First-principles data

YMnFeO5 (space group Pbam) was studied in r2SCAN+U shifted to the HSE06 gap, where its refractive index at long wavelengths equals 2.26, its electronic permittivity equals 5.10, its refractive index at 589 nm equals 2.37, its birefringence at long wavelengths equals 0.163, its birefringence at 589 nm equals 0.207 and its onset of direct absorption at 1 per μm equals 3.43 eV.